## anti-CdI2-type dititanium oxide (P-3m1, #164)
WC results
average DOS within approximately ±0.4 eV of the Fermi level: 0.437 states/eV per atom

## SrCaOsH6 (F-43m, #216), Re_Os, 1 in 4
r2SCAN meta-GGA results
lattice constant a: 7.459 Å
mean dopant–neighbour distance over the 6 closest atoms: 1.775 Å
per-atom volume change ΔV/V0: 0.985 %

## lead(II) sulfide (P6_3mc, #186), V_S (q = 0), 36-atom cell, Pb-rich
r2SCAN+rVV10 results
remark: doubtful
E_f: 1.0 eV

## GST124 (R-3m, #166), Ga_Ge, 1 in 4
r2SCAN meta-GGA results
average DOS within approximately ±0.4 eV of the Fermi level: 0.431 states/eV per atom

## Zr2VN3 (P-3m1, #164)
DFT (PBE) results
enthalpy of formation: -1.4 eV/atom

## (11-20) hexagonal close-packed yttrium surface, 10.8 Å film
DFT (PBE) results
average DOS within approximately ±0.2 eV of the Fermi level: 1.946 states/eV per atom

## epsilon-FeSi (P213)
DFT (PBEsol) results
remark: doubtful: the gap is so narrow that the bands may be crossed or inverted
calculated energy band gap: 0.1 eV
experimental value: band gap 0.06 eV (B20, approximate value)

## (110) cubic aluminium phosphide surface, 5.8 Å film
HSE06@PBE results
calculated energy band gap: 1.1 eV
experimental value: bulk AlP (cubic, F-43m): band gap 2.42 eV

## (10-10) ScHf5 surface (P-62m, #189), 4.8 Å film
DFT (PBE) results
average DOS within approximately ±0.2 eV of the Fermi level: 1.335 states/eV per atom

## NbVO5 (Cc, #9), v_V (q = 0), 28-atom cell
DFT (PBE) results
M_tot per cell: 0.999 μ_B
maximum local spin moment: 0.426 μ_B

## ordered BiSbSe0.5Te2.5 (Pm, #6), two-dimensional structure, 3 layers
r2SCAN+D3(BJ) results
cleavage energy: 0.3 J/m^2

## Fe7Co (Im-3m, #229), Zn_Fe (next to 8 Fe), 14.3% Zn
rVV10 results
average DOS within approximately ±0.4 eV of the Fermi level: 0.725 states/eV per atom
spin polarization near the Fermi level: -20.09 %
M_tot per cell: 16.41 μ_B
maximum local spin moment: 2.514 μ_B

## cubic Laves phase HfZn2, Ta_Hf, 12.5% Ta
r2SCAN meta-GGA results
average DOS within approximately ±0.4 eV of the Fermi level: 0.847 states/eV per atom

## Ba2SrSn3O9 (P-3m1)
DFT-LDA results
alloy formation enthalpy from the Pm-3m parent compounds BaSnO3 and SrSnO3: 1.068 meV/atom

## AuCuSb2 (P-3m1)
DFT (PBE) results
enthalpy of formation: 0.1 eV/atom

## KRbCu2Cl3Br3 (Cm)
PET-OMat-S (machine-learned potential) results
remark: doubtful: the cell and its end members may not have kept one structure
alloy formation enthalpy from the Cm parent compounds Rb2Cu2Cl3Br3 and K2Cu2Cl3Br3: 2.173 meV/atom